Relaxed structures from a DFT study of W substituting for Si at the coincidence interface of Si-terminated CoSi2(111) with Ta-terminated WC-type TaN(0001)

They can include metastable forms and reference structures, such as a clean host or a free molecule. Learned potentials proposed many of the starting structures, and made any amorphous part.

A periodic cell (Co35N36Si69Ta48W), relaxed in r2SCAN with the first 45 atoms held:
189
Lattice="9.3964 3.255 0 -7.5171 6.51 0 -0.1639 0.9145 26.5371" pbc="T T T"
Si 1.687 0.742 0.128
Si -0.131 4.011 0.103
Si 3.576 4.045 0.129
Si 7.318 3.988 0.099
Si -3.946 4.058 0.101
Si -2.024 7.272 0.135
Si 1.707 7.274 0.096
N 1.868 2.199 21.622
N -0.972 2.737 21.575
N 6.531 3.838 21.599
N 3.727 4.382 21.619
N 0.939 4.903 21.608
N -1.88 5.462 21.583
N -4.708 6.033 21.604
N 5.61 6.568 21.572
N -2.832 8.194 21.626
N 2.803 7.103 21.67
N -0.011 7.632 21.677
N 1.852 9.805 21.669
Ta 0.573 3.221 23.025
Ta 5.259 4.99 23.018
Ta -3.072 6.56 23.031
Ta -2.212 3.837 23.082
Ta 8.086 4.396 23.073
Ta 2.438 5.461 23.113
Ta -0.325 5.97 23.085
Ta -5.94 7.055 23.11
Ta 4.397 7.661 23.074
Ta -1.253 8.77 23.114
Ta 3.425 2.756 23.169
Ta 1.547 8.18 23.328
Si 5.187 3.729 25.204
Si 1.699 3.808 25.207
Si 3.328 7.011 25.234
Si -0.369 7.232 25.238
Si -4.138 7.261 25.209
Si 1.672 10.322 25.232
Si -2.219 3.852 25.54
Co -0.35 2.758 25.626
Co -2.204 6.015 25.647
Co 5.301 6.028 25.629
Co -5.937 5.936 25.697
Co 1.456 6.027 25.702
Co -0.284 9.345 25.703
Co 3.421 2.764 26.134
Si -0.164 1.891 1.58
Si -5.792 5.143 1.589
Si -2.022 5.157 1.583
Si 1.714 5.158 1.594
Si 5.474 5.161 1.576
Si -0.15 8.417 1.593
Si 3.611 1.914 1.795
Co -3.9 4.078 2.349
Co 1.693 0.802 2.379
Co -0.157 4.074 2.358
Co 3.604 4.114 2.392
Co 7.354 4.088 2.351
Co -1.995 7.32 2.396
Co 1.728 7.336 2.359
Si -2.029 3.004 3.174
Si 1.716 3.002 3.168
Si 5.498 3.014 3.191
Si -3.905 6.248 3.151
Si -0.127 6.245 3.186
Si 3.615 6.28 3.152
Si 1.697 9.507 3.179
Si 1.729 0.881 4.686
Si -3.881 4.134 4.667
Si 3.621 4.124 4.697
Si -0.14 4.156 4.678
Si 7.374 4.155 4.669
Si -1.999 7.412 4.704
Si 1.735 7.404 4.679
Co -3.878 6.324 5.438
Co 3.631 6.302 5.433
Co 1.722 3.048 5.46
Co -2.002 3.068 5.486
Co 5.526 3.079 5.507
Co -0.132 6.338 5.497
Co 1.711 9.594 5.483
Si -5.77 5.234 6.111
Si 3.628 1.994 6.198
Si 1.754 5.23 6.198
Si -0.135 1.996 6.308
Si 5.512 5.245 6.269
Si -2.006 5.251 6.252
Si -0.137 8.507 6.308
Si -2.002 3.09 7.731
Si 1.736 3.113 7.737
Si 3.683 6.337 7.707
Si -3.792 6.423 7.722
Si 5.564 3.147 7.815
Si -0.156 6.384 7.785
Si 1.74 9.666 7.758
Co -5.697 5.303 8.363
Co 3.671 2.103 8.495
Co 1.775 5.267 8.504
Co -1.986 5.293 8.561
Co 5.532 5.334 8.641
Co -0.13 2.049 8.709
Co -0.082 8.57 8.734
Si 1.852 7.435 8.998
Si 1.796 0.954 9.058
Si -3.957 4.327 9.322
Si 3.62 4.265 9.35
Si 7.377 4.229 9.407
Si -0.026 4.302 9.363
Si -2.062 7.444 9.403
W -1.982 3.323 10.399
Si -5.842 5.392 10.618
Si 3.457 2.126 10.721
Si 1.628 5.486 10.798
Si 5.255 5.415 10.941
Si -0.507 8.805 10.931
Co 1.516 7.796 11.119
Co 1.405 1.119 11.229
Co -2.327 7.614 11.839
Co -4.119 4.288 11.854
Co 3.414 4.492 11.864
Co 7.038 4.327 11.98
Si -2.084 5.359 12.042
Si -0.455 2.327 12.131
Si 1.781 3.099 12.245
Si 5.15 3.252 12.244
Co 0.023 4.574 12.213
Si -4.419 6.586 12.188
Si 3.206 6.758 12.236
Si -0.099 6.865 12.225
Si 1.632 9.706 12.228
Ta 3.443 2.725 14.3
Ta -2.231 3.785 14.258
Ta 5.285 4.932 14.272
Ta 2.435 5.381 14.319
Ta -5.99 7.098 14.293
Ta 1.552 8.081 14.291
Ta -1.237 8.648 14.31
Ta 8.106 4.327 14.381
Ta -3.142 6.502 14.371
Ta 4.38 7.633 14.366
Ta 0.553 3.234 14.471
Ta -0.374 5.903 14.471
N 1.868 2.176 15.822
N -0.993 2.704 15.844
N 6.527 3.805 15.789
N 3.722 4.346 15.774
N -1.933 5.403 15.85
N -4.734 6.002 15.808
N 5.601 6.527 15.796
N 2.791 7.042 15.79
N -0.014 7.594 15.826
N -2.819 8.146 15.802
N 1.859 9.752 15.799
N 0.906 4.88 15.875
Ta 3.426 2.726 17.249
Ta 5.294 4.895 17.234
Ta 0.601 3.262 17.292
Ta -2.231 3.804 17.256
Ta 8.112 4.343 17.266
Ta 2.481 5.439 17.264
Ta -0.34 5.982 17.296
Ta -3.161 6.526 17.266
Ta -5.977 7.063 17.259
Ta 4.352 7.61 17.257
Ta 1.543 8.149 17.265
Ta -1.276 8.694 17.255
N 1.864 2.186 18.718
N -0.973 2.726 18.716
N 6.547 3.815 18.706
N 3.733 4.36 18.707
N 0.923 4.906 18.728
N -1.905 5.445 18.718
N -4.726 5.993 18.713
N 5.606 6.533 18.701
N 2.791 7.078 18.726
N -0.018 7.622 18.733
N -2.841 8.167 18.713
N 1.854 9.778 18.725
Ta 5.296 4.913 20.15
Ta 3.425 2.744 20.182
Ta 0.608 3.28 20.166
Ta -2.217 3.828 20.156
Ta 8.115 4.361 20.172
Ta 2.487 5.459 20.184
Ta -0.325 5.999 20.185
Ta -3.152 6.547 20.162
Ta -5.976 7.082 20.183
Ta 4.357 7.635 20.171
Ta 1.544 8.169 20.228
Ta -1.273 8.71 20.183

A periodic cell (Co35N36Si69Ta48W), relaxed in r2SCAN with the first 45 atoms held:
189
Lattice="9.3964 3.255 0 -7.5171 6.51 0 -0.1639 0.9145 26.5371" pbc="T T T"
Si 1.687 0.742 0.128
Si -0.131 4.011 0.103
Si 3.576 4.045 0.129
Si 7.318 3.988 0.099
Si -3.946 4.058 0.101
Si -2.024 7.272 0.135
Si 1.707 7.274 0.096
N 1.868 2.199 21.622
N -0.972 2.737 21.575
N 6.531 3.838 21.599
N 3.727 4.382 21.619
N 0.939 4.903 21.608
N -1.88 5.462 21.583
N -4.708 6.033 21.604
N 5.61 6.568 21.572
N -2.832 8.194 21.626
N 2.803 7.103 21.67
N -0.011 7.632 21.677
N 1.852 9.805 21.669
Ta 0.573 3.221 23.025
Ta 5.259 4.99 23.018
Ta -3.072 6.56 23.031
Ta -2.212 3.837 23.082
Ta 8.086 4.396 23.073
Ta 2.438 5.461 23.113
Ta -0.325 5.97 23.085
Ta -5.94 7.055 23.11
Ta 4.397 7.661 23.074
Ta -1.253 8.77 23.114
Ta 3.425 2.756 23.169
Ta 1.547 8.18 23.328
Si 5.187 3.729 25.204
Si 1.699 3.808 25.207
Si 3.328 7.011 25.234
Si -0.369 7.232 25.238
Si -4.138 7.261 25.209
Si 1.672 10.322 25.232
Si -2.219 3.852 25.54
Co -0.35 2.758 25.626
Co -2.204 6.015 25.647
Co 5.301 6.028 25.629
Co -5.937 5.936 25.697
Co 1.456 6.027 25.702
Co -0.284 9.345 25.703
Co 3.421 2.764 26.134
Si -0.176 1.861 1.575
Si -5.811 5.116 1.585
Si -2.041 5.127 1.584
Si 1.698 5.128 1.587
Si 5.459 5.138 1.574
Si -0.166 8.389 1.589
Si 3.587 1.877 1.791
Co -3.924 4.047 2.347
Co -0.174 4.035 2.349
Co 7.339 4.058 2.347
Co 1.675 0.766 2.379
Co 3.585 4.085 2.381
Co -2.016 7.283 2.387
Co 1.704 7.298 2.35
Si -2.053 2.969 3.165
Si 1.698 2.963 3.155
Si 5.474 2.974 3.154
Si -3.926 6.21 3.165
Si -0.151 6.197 3.165
Si 3.589 6.246 3.151
Si 1.679 9.463 3.158
Si 1.708 0.809 4.684
Si -3.929 4.073 4.665
Si -0.178 4.07 4.669
Si 3.58 4.073 4.684
Si 7.34 4.092 4.669
Si -2.049 7.332 4.692
Si 1.694 7.323 4.67
Co 1.701 2.983 5.44
Co 5.467 3.003 5.441
Co 3.582 6.243 5.434
Co 1.693 9.505 5.442
Co -2.056 3.013 5.475
Co -3.917 6.243 5.459
Co -0.184 6.236 5.463
Si -0.18 1.911 6.21
Si 3.589 1.914 6.213
Si 1.704 5.157 6.209
Si 5.463 5.175 6.231
Si -0.179 8.421 6.207
Si 3.58 8.416 6.163
Si -2.05 5.17 6.293
Si 1.703 3.008 7.727
Si 5.464 3.053 7.725
Si 3.575 6.237 7.72
Si -3.882 6.293 7.742
Si 1.695 9.532 7.728
Si -2.085 3.049 7.765
Si -0.189 6.254 7.753
Co 3.641 8.414 8.443
Co -0.212 1.972 8.533
Co 3.619 1.972 8.528
Co 1.696 5.156 8.519
Co -0.212 8.444 8.51
Co 5.445 5.205 8.567
Co -2.046 5.207 8.706
Si -5.805 7.348 9.108
Si 1.716 7.359 9.134
Si 3.567 4.123 9.342
Si 7.324 4.11 9.285
Si -3.905 4.096 9.383
Si -0.163 4.128 9.399
Si -2.072 7.384 9.383
Si 3.638 8.437 10.683
Si -0.23 8.51 10.746
Si -0.193 1.949 10.77
Si 3.544 1.982 10.78
Si 1.712 5.236 10.78
Si 5.414 5.203 10.833
W -2.038 5.24 11.106
Co -5.864 7.356 11.315
Co 1.747 7.482 11.346
Co 7.267 4.046 11.68
Co 3.506 4.204 11.816
Co -3.873 4.013 11.895
Co -0.075 4.245 11.924
Co -2.173 7.427 11.894
Si 1.729 2.869 12.246
Si 5.328 3.097 12.179
Si 3.511 6.42 12.205
Si 0.001 6.605 12.175
Si 1.762 9.593 12.227
Si -1.908 2.837 12.252
Si -4.249 6.278 12.277
Ta 5.316 4.938 14.166
Ta 3.456 2.755 14.283
Ta 8.118 4.357 14.331
Ta 2.458 5.406 14.322
Ta -5.959 7.102 14.27
Ta 1.552 8.085 14.318
Ta -1.213 8.675 14.348
Ta 0.545 3.278 14.431
Ta -2.225 3.893 14.423
Ta -3.089 6.553 14.443
Ta 4.381 7.649 14.372
Ta -0.379 5.936 14.456
N 3.744 4.368 15.747
N 1.873 2.206 15.793
N 6.551 3.832 15.77
N -4.717 6.015 15.822
N 5.602 6.547 15.81
N 2.805 7.056 15.804
N -2.811 8.181 15.836
N 1.865 9.779 15.779
N -0.986 2.729 15.853
N 0.916 4.892 15.879
N -1.912 5.46 15.92
N -0.002 7.611 15.851
Ta 3.432 2.746 17.246
Ta 5.302 4.913 17.222
Ta -5.972 7.084 17.25
Ta 0.609 3.277 17.284
Ta -2.221 3.821 17.29
Ta 8.122 4.364 17.255
Ta 2.49 5.453 17.262
Ta -0.325 5.999 17.309
Ta -3.157 6.552 17.295
Ta 4.357 7.627 17.265
Ta 1.552 8.167 17.27
Ta -1.266 8.718 17.267
N 1.868 2.198 18.716
N -0.963 2.735 18.721
N 6.554 3.832 18.704
N 3.74 4.373 18.705
N 0.93 4.916 18.73
N -1.896 5.46 18.735
N -4.726 6.006 18.719
N 5.609 6.542 18.708
N 2.796 7.089 18.731
N -0.01 7.636 18.741
N -2.837 8.185 18.724
N 1.86 9.793 18.724
Ta 5.299 4.919 20.148
Ta 3.427 2.752 20.181
Ta 0.612 3.287 20.165
Ta -2.213 3.833 20.163
Ta 8.119 4.367 20.171
Ta 2.49 5.465 20.184
Ta -0.321 6.006 20.19
Ta -3.15 6.555 20.17
Ta -5.974 7.09 20.182
Ta 4.359 7.641 20.174
Ta 1.548 8.176 20.229
Ta -1.27 8.718 20.186

A periodic cell (Co35N36Si69Ta48W), relaxed in r2SCAN with the first 45 atoms held:
189
Lattice="9.3964 3.255 0 -7.5171 6.51 0 -0.1639 0.9145 26.5371" pbc="T T T"
Si 1.687 0.742 0.128
Si -0.131 4.011 0.103
Si 3.576 4.045 0.129
Si 7.318 3.988 0.099
Si -3.946 4.058 0.101
Si -2.024 7.272 0.135
Si 1.707 7.274 0.096
N 1.868 2.199 21.622
N -0.972 2.737 21.575
N 6.531 3.838 21.599
N 3.727 4.382 21.619
N 0.939 4.903 21.608
N -1.88 5.462 21.583
N -4.708 6.033 21.604
N 5.61 6.568 21.572
N -2.832 8.194 21.626
N 2.803 7.103 21.67
N -0.011 7.632 21.677
N 1.852 9.805 21.669
Ta 0.573 3.221 23.025
Ta 5.259 4.99 23.018
Ta -3.072 6.56 23.031
Ta -2.212 3.837 23.082
Ta 8.086 4.396 23.073
Ta 2.438 5.461 23.113
Ta -0.325 5.97 23.085
Ta -5.94 7.055 23.11
Ta 4.397 7.661 23.074
Ta -1.253 8.77 23.114
Ta 3.425 2.756 23.169
Ta 1.547 8.18 23.328
Si 5.187 3.729 25.204
Si 1.699 3.808 25.207
Si 3.328 7.011 25.234
Si -0.369 7.232 25.238
Si -4.138 7.261 25.209
Si 1.672 10.322 25.232
Si -2.219 3.852 25.54
Co -0.35 2.758 25.626
Co -2.204 6.015 25.647
Co 5.301 6.028 25.629
Co -5.937 5.936 25.697
Co 1.456 6.027 25.702
Co -0.284 9.345 25.703
Co 3.421 2.764 26.134
Si -0.149 1.875 1.57
Si -5.783 5.132 1.58
Si -2.015 5.141 1.572
Si 1.726 5.145 1.581
Si 5.486 5.154 1.567
Si -0.143 8.401 1.582
Si 3.629 1.901 1.789
Co -3.894 4.068 2.339
Co -0.142 4.051 2.342
Co 7.37 4.07 2.336
Co 1.735 7.317 2.341
Co 1.714 0.788 2.37
Co 3.618 4.109 2.377
Co -1.984 7.296 2.383
Si -2.019 2.986 3.135
Si 1.739 2.986 3.141
Si 5.51 2.992 3.146
Si -0.113 6.218 3.144
Si 1.718 9.484 3.138
Si -3.889 6.232 3.161
Si 3.624 6.272 3.151
Si -3.867 4.114 4.648
Si 7.409 4.11 4.646
Si 1.785 0.855 4.671
Si -0.107 4.104 4.657
Si 3.66 4.139 4.674
Si -1.988 7.364 4.678
Si 1.767 7.37 4.654
Co -1.999 3.033 5.427
Co 1.801 3.028 5.426
Co 5.532 3.033 5.429
Co -0.106 6.281 5.432
Co 3.654 6.323 5.441
Co 1.787 9.544 5.421
Co -3.857 6.277 5.458
Si -0.102 1.966 6.13
Si 3.671 1.96 6.224
Si -1.966 5.2 6.221
Si 1.779 5.208 6.163
Si 5.525 5.208 6.187
Si -0.098 8.465 6.165
Si -5.739 5.223 6.253
Si -2.025 3.098 7.707
Si 1.83 3.099 7.707
Si 5.543 3.076 7.703
Si -3.835 6.343 7.69
Si -0.088 6.321 7.716
Si 3.671 6.371 7.704
Si 1.806 9.635 7.682
Co -0.105 2.079 8.419
Co -1.938 5.227 8.535
Co 5.474 5.226 8.511
Co 1.827 5.254 8.459
Co -0.06 8.556 8.47
Co 3.738 1.969 8.577
Co -5.699 5.286 8.597
Si 1.79 0.958 9.06
Si 1.813 7.446 9.055
Si 7.408 4.235 9.181
Si -3.833 4.027 9.316
Si 3.621 4.119 9.298
Si -1.776 7.47 9.321
Si -0.031 4.263 9.361
W -3.575 6.193 10.325
Si -0.071 2.007 10.582
Si 1.924 5.548 10.667
Si -0.062 8.758 10.733
Si 5.345 5.244 10.761
Si 3.684 2.084 10.886
Co -5.869 7.251 11.242
Co 2.146 7.892 11.214
Co 7.285 4.464 11.533
Co -1.772 7.605 11.836
Co 3.415 4.197 11.866
Co 0.441 4.502 11.976
Co -3.495 3.728 12.115
Si -1.828 5.351 12.063
Si 5.471 3.238 12.214
Si -5.105 5.481 12.212
Si 3.631 6.444 12.235
Si 0.44 6.873 12.187
Si 1.757 2.647 12.294
Si 1.653 9.828 12.26
Si -1.23 3.023 12.369
Ta 3.434 2.736 14.333
Ta 5.284 4.895 14.259
Ta 2.436 5.396 14.338
Ta -3.156 6.506 14.291
Ta -5.971 7.096 14.271
Ta 1.56 8.12 14.335
Ta 0.53 3.285 14.443
Ta 8.09 4.355 14.372
Ta -0.374 5.966 14.372
Ta -1.259 8.654 14.376
Ta -2.282 3.839 14.471
Ta 4.344 7.591 14.465
N 1.855 2.192 15.806
N 6.524 3.806 15.807
N 3.721 4.357 15.793
N -4.741 6.003 15.815
N 2.773 7.043 15.842
N -0.007 7.603 15.832
N -2.836 8.147 15.808
N 1.848 9.782 15.797
N -0.991 2.728 15.876
N 0.889 4.896 15.858
N -1.94 5.463 15.856
N 5.599 6.514 15.866
Ta 3.415 2.732 17.257
Ta 0.594 3.273 17.291
Ta -2.23 3.82 17.302
Ta 8.111 4.356 17.274
Ta 5.289 4.898 17.257
Ta 2.472 5.444 17.274
Ta -0.345 5.993 17.285
Ta -3.169 6.543 17.263
Ta -5.984 7.077 17.258
Ta 4.346 7.619 17.291
Ta 1.537 8.159 17.28
Ta -1.281 8.7 17.271
N 1.858 2.192 18.721
N -0.971 2.732 18.729
N 6.546 3.821 18.715
N 3.727 4.364 18.716
N 0.915 4.913 18.727
N -1.906 5.46 18.725
N -4.73 6.003 18.718
N 5.601 6.537 18.724
N 2.783 7.083 18.741
N -0.021 7.625 18.738
N -2.847 8.171 18.72
N 1.851 9.787 18.731
Ta 3.422 2.747 20.185
Ta 0.607 3.284 20.168
Ta -2.218 3.833 20.166
Ta 8.114 4.364 20.178
Ta 5.294 4.915 20.159
Ta 2.484 5.462 20.189
Ta -0.327 6.003 20.186
Ta -3.154 6.551 20.165
Ta -5.978 7.087 20.185
Ta 4.354 7.639 20.181
Ta 1.542 8.173 20.233
Ta -1.275 8.712 20.188

A periodic cell (Co35N36Si69Ta48W), relaxed in r2SCAN with the first 45 atoms held:
189
Lattice="9.3964 3.255 0 -7.5171 6.51 0 -0.1639 0.9145 26.5371" pbc="T T T"
Si 1.687 0.742 0.128
Si -0.131 4.011 0.103
Si 3.576 4.045 0.129
Si 7.318 3.988 0.099
Si -3.946 4.058 0.101
Si -2.024 7.272 0.135
Si 1.707 7.274 0.096
N 1.868 2.199 21.622
N -0.972 2.737 21.575
N 6.531 3.838 21.599
N 3.727 4.382 21.619
N 0.939 4.903 21.608
N -1.88 5.462 21.583
N -4.708 6.033 21.604
N 5.61 6.568 21.572
N -2.832 8.194 21.626
N 2.803 7.103 21.67
N -0.011 7.632 21.677
N 1.852 9.805 21.669
Ta 0.573 3.221 23.025
Ta 5.259 4.99 23.018
Ta -3.072 6.56 23.031
Ta -2.212 3.837 23.082
Ta 8.086 4.396 23.073
Ta 2.438 5.461 23.113
Ta -0.325 5.97 23.085
Ta -5.94 7.055 23.11
Ta 4.397 7.661 23.074
Ta -1.253 8.77 23.114
Ta 3.425 2.756 23.169
Ta 1.547 8.18 23.328
Si 5.187 3.729 25.204
Si 1.699 3.808 25.207
Si 3.328 7.011 25.234
Si -0.369 7.232 25.238
Si -4.138 7.261 25.209
Si 1.672 10.322 25.232
Si -2.219 3.852 25.54
Co -0.35 2.758 25.626
Co -2.204 6.015 25.647
Co 5.301 6.028 25.629
Co -5.937 5.936 25.697
Co 1.456 6.027 25.702
Co -0.284 9.345 25.703
Co 3.421 2.764 26.134
Si -0.086 1.873 1.583
Si -5.715 5.132 1.593
Si -1.944 5.132 1.583
Si 1.791 5.144 1.595
Si 5.554 5.144 1.583
Si -0.074 8.396 1.591
Si 3.721 1.899 1.798
Co 1.796 0.793 2.377
Co -0.062 4.043 2.357
Co -3.815 4.058 2.354
Co 3.694 4.103 2.396
Co 7.452 4.058 2.354
Co -1.899 7.285 2.396
Co 1.818 7.316 2.361
Si -1.926 2.972 3.167
Si 1.833 2.978 3.186
Si 5.602 2.981 3.172
Si -3.801 6.223 3.165
Si -0.019 6.207 3.17
Si 3.717 6.263 3.178
Si 1.817 9.48 3.176
Si 1.941 0.845 4.692
Si -3.701 4.093 4.675
Si 0.061 4.081 4.683
Si 3.815 4.112 4.707
Si 7.579 4.096 4.678
Si -1.805 7.344 4.697
Si 1.929 7.354 4.685
Co -1.808 3.013 5.467
Co 1.959 3.01 5.496
Co 5.709 3.01 5.46
Co 0.081 6.247 5.465
Co -3.683 6.271 5.455
Co 3.821 6.295 5.479
Co 1.964 9.53 5.48
Si 0.086 1.942 6.243
Si -1.786 5.185 6.248
Si 5.711 5.187 6.204
Si 0.088 8.431 6.202
Si 3.849 1.949 6.263
Si -5.547 5.194 6.268
Si 1.973 5.187 6.254
Si 5.817 3.023 7.743
Si -3.615 6.348 7.676
Si -1.696 3.079 7.757
Si 2.085 3.075 7.795
Si 0.18 6.248 7.753
Si 3.913 6.332 7.768
Si 2.107 9.572 7.774
Co 5.79 5.206 8.512
Co 0.257 8.432 8.51
Co 0.205 2.015 8.592
Co 3.982 1.963 8.619
Co -5.385 5.245 8.63
Co -1.716 5.248 8.558
Co 2.084 5.231 8.585
Si 7.694 4.12 9.096
Si -3.542 4.005 9.323
Si -5.46 7.446 9.309
Si 2.139 7.409 9.342
Si -1.511 7.477 9.346
Si 3.959 4.133 9.359
Si 0.154 4.218 9.407
W -3.348 6.241 10.294
Si 0.383 2.088 10.836
Si 2.119 5.274 10.838
Si 5.892 5.264 10.799
Si 0.294 8.569 10.79
Si 4.105 2.127 10.943
Si -5.415 5.223 10.985
Co 7.88 4.231 11.285
Co -5.256 7.445 11.718
Co 3.99 4.163 11.842
Co 2.23 7.473 11.76
Co 0.285 4.341 11.886
Co -3.536 4.047 11.983
Co -1.6 7.641 11.973
Si -1.777 5.385 12.123
Si -1.481 2.905 12.249
Si 3.998 6.26 12.196
Si 0.382 6.569 12.18
Si 2.058 3.109 12.265
Si 6.103 3.348 12.279
Si 2.094 9.706 12.254
Ta 2.369 5.428 14.171
Ta 3.401 2.706 14.346
Ta 8.029 4.34 14.279
Ta 5.217 4.909 14.285
Ta -3.237 6.522 14.253
Ta 4.271 7.684 14.328
Ta 1.466 8.135 14.337
Ta 0.492 3.278 14.38
Ta -2.334 3.844 14.409
Ta -0.454 5.957 14.414
Ta -6.016 7.118 14.371
Ta -1.335 8.627 14.445
N 1.81 2.215 15.818
N -1.038 2.724 15.82
N 6.485 3.819 15.796
N 3.681 4.372 15.753
N 0.859 4.889 15.811
N -1.994 5.458 15.848
N -4.783 6.009 15.815
N 5.529 6.549 15.813
N 2.726 7.068 15.77
N -2.899 8.142 15.842
N 1.793 9.783 15.795
N -0.069 7.601 15.866
Ta 5.251 4.914 17.238
Ta 2.439 5.452 17.228
Ta 3.377 2.744 17.258
Ta 0.56 3.279 17.265
Ta -2.269 3.822 17.27
Ta 8.071 4.363 17.25
Ta -0.378 5.991 17.284
Ta -3.208 6.54 17.262
Ta -6.024 7.083 17.265
Ta 4.307 7.625 17.251
Ta 1.498 8.162 17.272
Ta -1.32 8.707 17.286
N 1.83 2.2 18.719
N -0.997 2.736 18.709
N 6.521 3.831 18.709
N 3.699 4.375 18.702
N 0.895 4.915 18.709
N -1.932 5.458 18.716
N -4.757 6 18.711
N 5.574 6.544 18.706
N 2.761 7.084 18.719
N -0.044 7.627 18.74
N -2.876 8.174 18.721
N 1.822 9.79 18.725
Ta 5.28 4.919 20.15
Ta 3.408 2.751 20.183
Ta 0.593 3.288 20.159
Ta -2.231 3.834 20.155
Ta 8.101 4.368 20.17
Ta 2.471 5.465 20.176
Ta -0.339 6.003 20.181
Ta -3.168 6.551 20.163
Ta -5.992 7.088 20.184
Ta 4.341 7.639 20.17
Ta 1.53 8.174 20.227
Ta -1.288 8.715 20.189

A periodic cell (Co35N36Si69Ta48W), relaxed in r2SCAN with the first 45 atoms held:
189
Lattice="9.3964 3.255 0 -7.5171 6.51 0 -0.1639 0.9145 26.5371" pbc="T T T"
Si 1.687 0.742 0.128
Si -0.131 4.011 0.103
Si 3.576 4.045 0.129
Si 7.318 3.988 0.099
Si -3.946 4.058 0.101
Si -2.024 7.272 0.135
Si 1.707 7.274 0.096
N 1.868 2.199 21.622
N -0.972 2.737 21.575
N 6.531 3.838 21.599
N 3.727 4.382 21.619
N 0.939 4.903 21.608
N -1.88 5.462 21.583
N -4.708 6.033 21.604
N 5.61 6.568 21.572
N -2.832 8.194 21.626
N 2.803 7.103 21.67
N -0.011 7.632 21.677
N 1.852 9.805 21.669
Ta 0.573 3.221 23.025
Ta 5.259 4.99 23.018
Ta -3.072 6.56 23.031
Ta -2.212 3.837 23.082
Ta 8.086 4.396 23.073
Ta 2.438 5.461 23.113
Ta -0.325 5.97 23.085
Ta -5.94 7.055 23.11
Ta 4.397 7.661 23.074
Ta -1.253 8.77 23.114
Ta 3.425 2.756 23.169
Ta 1.547 8.18 23.328
Si 5.187 3.729 25.204
Si 1.699 3.808 25.207
Si 3.328 7.011 25.234
Si -0.369 7.232 25.238
Si -4.138 7.261 25.209
Si 1.672 10.322 25.232
Si -2.219 3.852 25.54
Co -0.35 2.758 25.626
Co -2.204 6.015 25.647
Co 5.301 6.028 25.629
Co -5.937 5.936 25.697
Co 1.456 6.027 25.702
Co -0.284 9.345 25.703
Co 3.421 2.764 26.134
Si -0.172 1.839 1.573
Si -5.805 5.096 1.583
Si -2.035 5.105 1.578
Si 1.706 5.106 1.586
Si 5.465 5.114 1.572
Si -0.159 8.363 1.587
Si 3.595 1.847 1.789
Co -3.917 4.021 2.342
Co -0.167 4.008 2.347
Co 7.346 4.026 2.343
Co 1.714 7.271 2.349
Co 1.679 0.742 2.379
Co 3.594 4.056 2.379
Co -2.007 7.254 2.387
Si -2.045 2.934 3.142
Si 3.599 6.214 3.148
Si 1.708 2.933 3.153
Si 5.484 2.94 3.154
Si -3.919 6.18 3.152
Si -0.139 6.167 3.158
Si 1.687 9.43 3.15
Si -3.921 4.023 4.659
Si -0.159 4.01 4.669
Si 3.602 4.016 4.684
Si 7.359 4.026 4.665
Si -5.8 7.268 4.685
Si -2.027 7.273 4.691
Si 1.716 7.267 4.668
Co -2.05 2.943 5.436
Co 1.725 2.925 5.441
Co 5.492 2.938 5.439
Co -3.911 6.195 5.437
Co 3.601 6.184 5.432
Co 1.713 9.438 5.439
Co -0.155 6.174 5.451
Si -0.167 1.851 6.193
Si 3.614 1.851 6.213
Si -2.036 5.105 6.233
Si 1.729 5.098 6.209
Si 5.479 5.104 6.222
Si -0.158 8.348 6.217
Si 3.607 8.352 6.174
Si 1.729 2.923 7.725
Si 5.503 2.936 7.723
Si -2.064 2.955 7.732
Si -3.878 6.21 7.72
Si -0.156 6.175 7.742
Si 3.607 6.163 7.725
Si 1.729 9.434 7.726
Co -0.204 1.872 8.525
Co 3.646 1.87 8.533
Co 1.726 5.082 8.516
Co -0.155 8.341 8.533
Co 3.663 8.339 8.46
Co -2.043 5.115 8.569
Co 5.473 5.09 8.55
Si -5.793 7.271 9.144
Si 1.772 7.277 9.214
Si -3.877 3.991 9.335
Si 3.594 4.017 9.327
Si 7.333 3.986 9.303
Si -0.161 4.061 9.328
Si -2.019 7.264 9.338
Si 3.722 8.333 10.714
Si 3.656 1.805 10.782
W -0.165 1.862 10.845
Si -2.027 5.113 10.843
Si 1.758 5.107 10.773
Si 5.487 5.068 10.813
Si -0.153 8.323 10.777
Co -5.748 7.259 11.371
Co 1.864 7.31 11.481
Co 7.304 3.873 11.726
Co -3.804 3.935 11.821
Co -0.14 4.109 11.778
Co 3.58 4.067 11.768
Co -2.029 7.186 11.907
Si 0.065 6.365 12.123
Si 5.347 2.907 12.186
Si 3.67 6.244 12.153
Si 1.852 9.455 12.24
Si -1.987 2.772 12.266
Si 1.797 2.833 12.257
Si -4.091 6.138 12.268
Ta 5.305 4.941 14.149
Ta 3.446 2.8 14.316
Ta 8.134 4.358 14.313
Ta 2.445 5.451 14.296
Ta -5.938 7.121 14.26
Ta 4.379 7.667 14.327
Ta 0.529 3.303 14.397
Ta -2.242 3.899 14.435
Ta 1.546 8.105 14.37
Ta -1.208 8.683 14.373
Ta -0.403 5.972 14.454
Ta -3.093 6.593 14.477
N 1.865 2.225 15.791
N -0.99 2.745 15.843
N 6.561 3.851 15.766
N 3.739 4.394 15.753
N -4.723 6.024 15.818
N 5.592 6.562 15.797
N 2.802 7.072 15.813
N 1.866 9.793 15.786
N 0.909 4.907 15.862
N -1.918 5.476 15.931
N -0.008 7.624 15.875
N -2.82 8.209 15.858
Ta 5.3 4.927 17.219
Ta -5.976 7.097 17.249
Ta 3.427 2.762 17.255
Ta 0.605 3.29 17.275
Ta -2.223 3.833 17.289
Ta 8.122 4.378 17.252
Ta 2.487 5.465 17.256
Ta -0.33 6.008 17.313
Ta -3.162 6.565 17.304
Ta 4.353 7.637 17.257
Ta 1.551 8.179 17.281
Ta -1.27 8.732 17.277
N 1.864 2.207 18.716
N -0.964 2.744 18.719
N 6.553 3.844 18.704
N 3.737 4.384 18.705
N 0.928 4.922 18.727
N -1.898 5.467 18.738
N -4.73 6.012 18.719
N 5.605 6.55 18.706
N 2.796 7.095 18.731
N -0.012 7.644 18.746
N -2.839 8.195 18.731
N 1.858 9.803 18.726
Ta 5.298 4.924 20.148
Ta 3.425 2.757 20.183
Ta 0.611 3.291 20.163
Ta -2.215 3.837 20.162
Ta 8.118 4.372 20.17
Ta 2.489 5.47 20.184
Ta -0.322 6.01 20.191
Ta -3.152 6.559 20.172
Ta -5.975 7.094 20.182
Ta 4.358 7.645 20.173
Ta 1.548 8.18 20.231
Ta -1.271 8.723 20.189
